DFT results

formula & system & method & remark & result \\
\hline
MgIr$_{2}$/InGaAs$_{2}$ (110) contact & - & r²SCAN with HSE06 band edges & this method failed its lab check & n-type Schottky barrier height -0.03 eV; p-type Schottky barrier height 0.55 eV \\
WN/GaP (001) contact & - & DFT-r2SCAN & - & interfacial energy γ -0.86 J/m^2 \\
BaTi0.25Hf0.75O3/BaSnO3 interface, strained to BaTi0.25Hf0.75O3 (001) & - & a dielectric-dependent hybrid + SOC & - & valence band offset E$_{v}$(BaTi0.25Hf0.75O3) − E$_{v}$(BaSnO3) 0.266 eV; computed energy gap of BaTi0.25Hf0.75O3 4.409 eV; computed energy gap of BaSnO$_{3}$ 3.028 eV \\
Pd$_{5}$In$_{3}$/InGaP$_{2}$ (110) contact & - & DFT-r2SCAN & - & interfacial energy γ 0.57 J/m^2 \\
C (110) (diamond structure) covered by Y (0001) & - & r²SCAN+rVV10 & this method failed its lab check & work of separation (WoS) 4.77 J/m^2; W$_{ad}$ (capped at 2γ_metal) 2.42 J/m^2; wetting angle 0 degrees \\
substitutional Sc impurity (Ga or In site) at the In$_{0.5}$Ga$_{0.5}$P/GaAs(001) interface & 1.56 × 10¹⁴ atoms per square centimeter & DFT-r2SCAN & - & energy difference ΔE (Ga site in the bulk-like region of GaAs minus main interfacial site) 0.37 eV; relative energy when substituting for Ga in the 8th GaAs atomic layer (main interface site = 0) 0.36 eV; impurity energy on the Ga sublattice in the fourth atomic plane of GaAs, referenced to the principal interfacial site 0.33 eV; energy difference ΔE (Ga site in the 2nd GaAs atomic plane minus main interfacial site) 0.26 eV; energy difference ΔE for In-site substitution in the first In$_{0.5}$Ga$_{0.5}$P atomic layer, measured from the main interface site 0.18 eV; energy difference ΔE for Ga-site substitution in the first In$_{0.5}$Ga$_{0.5}$P atomic layer, measured from the main interface site 0.00 eV \\
SrTi0.25Ge0.75O3/AgNbO3 on SrTi0.25Ge0.75O3(001) & - & a dielectric-dependent hybrid + SOC & this method failed a lab check: barrier for electrons & conduction band offset E$_{c}$(AgNbO$_{3}$) − E$_{c}$(SrTi$_{0.25}$Ge$_{0.75}$O$_{3}$) -1.499 eV \\
P42/mnm GeO2(110) on P3121 BaZnO2(01-12) & - & r²SCAN+rVV10 & - & work of interfacial separation 1.71 J/m^2; shortest interatomic distance across the interface 1.78 Å; interface dipole 2.42 eV \\